Crystal, Space group, Case, Method, Remark, Result
Fr4CrTe4, I-42m, -, r2SCAN+SOC, -, magnetocrystalline anisotropy constant 0.062 MJ/m³; E_MCA 0.17 meV per magnetic atom
Zr5NiSb3, P63/mcm, "neutral Sb vacancy, Sb-rich", r2SCAN, -, formation energy before relaxation 4.21 eV
K3YNp2Te6, C2/m, -, r2SCAN+rVV10 shifted to the HSE06 gap, -, direct-transition absorption coefficient α(589 nm) 6.0 per μm
V2SnC MAX phase, -, -, r2SCAN, -, fractional change in magnetic moment per fractional change in volume 23.3
CrIrO4, P2/c, -, r2SCAN+U, -, modulus of the iridium nuclear quadrupole coupling e²Qq/h 296 MHz; position of the highest-frequency peak in the iridium NQR spectrum 154 MHz
Th2Co2Au, Cmmm, -, r2SCAN, -, zz component of the Au electric-field-gradient tensor in its principal axis system -42.5 ×10²¹ V/m²; quadrupole asymmetry parameter for gold 0.07; modulus of the gold nuclear quadrupole coupling e²Qq/h 562 MHz; position of the highest-frequency peak in the gold NQR spectrum 281 MHz
Hf3Ni2Ir, Cmmm, -, r2SCAN, -, zz component of the Ir electric-field-gradient tensor in its principal axis system -16.6 ×10²¹ V/m²; quadrupole asymmetry parameter for iridium 0.86
FeGa3, P42/mnm, on the r2SCAN structure, G₀W₀@PBE, -, calculated direct band gap 0.74 eV
Sr7Hf(BO3)6, R-3, "strontium-on-hafnium antisite defect, growth conditions most conducive to defect formation", r2SCAN with HSE06 band edges, further charges may be stable, defect formation energy with EF halfway between the VBM and CBM -0.18 eV
Na2Ca2F7, P-4m2, -, r2SCAN shifted to the HSE06 gap, -, refractive index n (λ = 589 nm) 3.02
silver(II) pyrosulfate, P-1, for T = 300 K, r2SCAN, -, "median τph (heat carriers, lowest-κ direction) 3.2 ps"
Sr2SnS3F2, Pnma, electrons, r2SCAN+SOC, -, "Seebeck coefficient (1e+18 cm⁻³ doping, 300 K) -467 μV K⁻¹; Seebeck coefficient (1e+19 cm⁻³ doping, 300 K) -274 μV K⁻¹; Seebeck coefficient (1e+20 cm⁻³ doping, 300 K) -115 μV K⁻¹; Seebeck coefficient (1e+21 cm⁻³ doping, 300 K) -27 μV K⁻¹"